DFT results

[PET-OMAD-S (machine-learned potential)] monoclinic TaNbO₅ (010) surface [P2₁/m], 7.7 Å film: surface formation energy = 0.69 J m-2
[HSE06 hybrid DFT] hexagonal K₂CdZnBi₂ (112̄0) surface [P6̄m2], 7.2 Å film: theoretical Eg^dir = 0.770 eV
[SevenNet-0 (machine-learned potential)] rhombohedral MgCdSTe [R3m]: formation energy from the elements = -0.80 eV/atom
[DFT-LDA] FeB-type TiSi (001) surface [Pnma], 5.0 Å film: E_vac − EF = 4.28 eV
[PET-OMAD-S (machine-learned potential)] MgSiP2 [Pna21], (010) surface, 4.0 Å film: surface formation energy = 0.75 J m-2
[rigid-ion Morse (force field)] Mg5ZnO6 [P31m], (10-10) surface, 14.9 Å film: surface formation energy = 1.28 J m-2
[DFT (PBEsol)] hexagonal AuAg₃ [P6̄m2], neutral gold-site vacancy (VAu), 36-atom cell: mean outward relaxation of the nearest neighbours around the defect = -0.045 Å, largest displacement of a host atom = 0.056 Å
[DFT-LDA] tetragonal Cd₃F₂Br₄ [I4/mmm]: lowest optical-branch frequency at the BZ center (negative for an imaginary mode) = -50.74 1/cm
[HSE06@PBE] monoclinic Ge₅STe₄ (010) surface [Cm], 4.2 Å film: theoretical Eg^dir = 1.276 eV
[PET-MAD-S 1.6 (machine-learned potential)] orthorhombic HfZr₃CN₃ [Pmmm], neutral hafnium-site vacancy (VHf), 32-atom cell, from the pure elements: defect formation enthalpy ΔHf = 3.11 eV
[DFT-LDA] zinc blende GaAs, neutral antisite arsenic on the gallium sublattice (AsGa), 32-atom cell: theoretical E_LUMO − E_HOMO = 0.161 eV
[DFT (PBE)] cubic Ba₂ZrTiO₆ [Fm3̄m]: ρ_calc = 6.054 g/cm³, mean nearest-neighbor separation = 2.195 Å, unit-cell parameter a = 8.239 Å, mean separation ⟨d⟩ between zirconium and its 6 closest neighbors = 2.120 Å, mean separation ⟨d⟩ between titanium and its 6 closest neighbors = 2.000 Å
[RPBE] rhombohedral ScAlO₃ (112̄0) surface [R3c], 7.6 Å film: conduction band minimum below the vacuum level = 2.57 eV
[r2SCAN+D3(BJ)] monoclinic W₂MoReS₈ [Pm]: volume per atom = 17.9 A^3/atom
[DFT (PBEsol)] hexagonal CoFe (112̄0) surface [P6̄m2], 6.1 Å film: mean nearest-neighbor separation = 2.325 Å, height difference between the highest and lowest nuclei in the film = 5.398 Å, shortest interatomic distance = 2.293 Å
[DFT (PBEsol)] orthorhombic TaWSi₄ (010) surface [Cmmm], 8.0 Å film: mean nearest-neighbor separation = 2.530 Å, height difference between the highest and lowest nuclei in the film = 6.388 Å, shortest interatomic distance = 2.509 Å
[HSE06@PBE] alpha-Ga₂O₃ (0001) surface, 9.0 Å film: conduction band minimum below the vacuum level = 3.64 eV; vs observed: Ga2O3 (C2/m): electron affinity 4 eV
[r2SCAN meta-GGA] NbW2CrP2 [P4mm]: formation energy from the elements = -0.23 eV/atom
[DFT (PBE)] rhombohedral PbGeCSi (112̄0) surface [R3m], 3.9 Å film: mean nearest-neighbor separation = 2.053 Å, height difference between the highest and lowest nuclei in the film = 2.972 Å, shortest interatomic distance = 1.792 Å
[r2SCAN meta-GGA] TiW2SnS8 [C2/m]: volume per atom = 20.8 A^3/atom
[PBE+D3(BJ)] CdZnTe2 [P3m1], (11-20) surface, 9.0 Å film: theoretical energy gap = 1.95 eV
[DFT (PBEsol)] SnGeO4 [P21/c], (010) surface, 7.0 Å film: ionization potential (IP) = 8.11 eV
[r2SCAN meta-GGA] monoclinic MgCd₂ZnHg₂O₆ [Cm] (remark: doubtful: it includes the strain energy of another functional's geometry): formation energy referenced to the Cm phases of MgCd₂Zn₃O₆ and MgCd₂Hg₃O₆ = 7.820 meV/atom
[DFT (PBE)] β-FeB (001) surface, 6.0 Å film: E_vac − EF = 4.66 eV; vs observed: FeB (Pnma): work function 3.6 eV